First-principles data

CaZn<sub>7</sub>O<sub>8</sub> in #156 was studied in r2SCAN meta-GGA, where its compression modulus equals 136 GPa.

Na14Cu7Ti5Sn2O28 in P-1 was studied in r2SCAN+U, where its compression modulus equals 111 GPa.

Co<sub>3</sub>Ge<sub>3</sub>Si<sub>4</sub> in #229 was studied in r2SCAN meta-GGA, where its compression modulus equals 166 GPa.

Within r2SCAN+U, CuTaO<sub>3</sub> in #12 is found to have a compression modulus of 79 GPa.

DyGaAl in #194 was studied in r2SCAN meta-GGA, where its compression modulus equals 76 GPa.

Within r2SCAN+U, FePt<sub>3</sub>O<sub>6</sub> in #65 is found to have a compression modulus of 220 GPa.

LiAlGe in F-43m was studied in r2SCAN meta-GGA, where its compression modulus equals 62 GPa.

AgGeSbO<sub>5</sub> in #33 was studied in r2SCAN meta-GGA, where its compression modulus equals 69 GPa.

CaGaF<sub>5</sub> in #15 (spin-paired calculation) was studied in r2SCAN+U, where its compression modulus equals 83 GPa.

NiPt<sub>4</sub>S<sub>5</sub> in #131 was studied in r2SCAN meta-GGA, where its compression modulus equals 135 GPa.

Within r2SCAN+rVV10, CsAg<sub>3</sub>Hg<sub>2</sub>SnAs<sub>4</sub>Te<sub>2</sub>Se<sub>10</sub> in #5 is found to have a compression modulus of 25 GPa.

NaV<sub>2</sub>Te<sub>4</sub> in #12 was studied in DFT (PBEsol), where its compression modulus equals 35 GPa.